compound	space group	system	method	computed bandgap [eV]	observed
WNb3C2N2	Pm	-	DFT (PBE)	0.00	-
γ-indium monoselenide	R3m	-	PBEsol+D3(BJ)	0.19	band gap = 1.26 eV (γ, single crystal, 300 K, direct)
Sr2CaF6	Immm	under 5 GPa	hybrid DFT (HSE06)	9.49	-
rocksalt strontium oxide	Fm-3m	-	GW (G0W0@LDA)	5.30	band gap = 5.8 eV
AgCu	P3m1	biaxially strained by -2.25% in the (11-20) plane, cell otherwise fixed	DFT (r2SCAN)	0.00	-
zinc oxide	-	-	GLLB-SC	2.24	band gap = 3.2 eV (bulk)
zincblende cadmium selenide	-	-	DFT-LDA	0.56	band gap = 1.7 eV (sphalerite, 300 K, direct)
TaNbV2O10	Amm2	+3% (001) biaxial strain	hybrid DFT (HSE06)	2.93	-
MgCdZnO3	P3m1	-2% biaxial strain in the (0001) plane	DFT (PBEsol)	1.04	-
PbSiC2	P-4m2	-	GW (G0W0@PBE)	1.37	-
Cu2CdSnO4	C2/m	+1% (001) biaxial strain	SCAN	0.33	-
tetragonal BaTiO3	P4mm	+3% biaxial strain in the (100) plane	B3LYP	3.53	BaTiO3 (P4mm): band gap = 3.3 eV (n-type)